Computed values

r²SCAN gives Co substituting for Cu at the (112)[1-10] symmetric tilt grain boundary in θ-CuAl2 (substituting on the most compressed Cu site, one solute atom per 0.83 nm²) (remark: not checked against measurements) an impurity segregation energy with respect to a substitutional lattice site in bulk CuAl2 (negative if bound) of -0.35 eV.